Calculated properties

## NH₂-terminated α-cristobalite SiO₂(101) (4.9 NH₂/nm²), reaction NH2* + aniline → NHPh* + NH3, supercell area 1.63 nm², p_gas = 10 Pa
transition-state theory on ωB97M-V//r2SCAN+rVV10 results
remark: r2SCAN+rVV10 missed its lab check on sticking probabilities; the slab has a lower form; the surface is metastable, as it has a lower form
Arrhenius activation energy referenced to the adsorbed state at 250 °C: 1.61 eV
log k (base 10, k in s⁻¹) for the surface reaction from the adsorbed state at 250 °C: -3.8
log10 of the reverse rate constant in s⁻¹ at 250 °C: -3.3
log10 of the reactive sticking probability at 250 °C: -14.7